Calculated properties

At the HSE06 level, a (11-20) slab of PtFe5 (R-3m, No. 166) (3.9 Å thick) (remark: not the ground state; doubtful) shows a spin polarization near EF of -5.57 %.
According to HSE06, a sheet of plumboselite (Pb3SeO5) (Cmc21) (2 layers) has a CBM depth below vacuum of 2.05 eV.